First-principles data

At the r2SCAN with HSE06 band edges level, N on O's site in Ca2ZnO3 [Cmc21] (site 4a at 0 0.37 0.05) shows an emission FWHM at 300 K for hole capture in charge state -1 of 0.56 eV.
According to r2SCAN with HSE06 band edges, a Cu vacancy (V(Cu)) in CuInS₄Si [I4̄] (remark: further charges may be stable) has a PL band width W(300 K) for electron capture by the 0 state of 0.26 eV.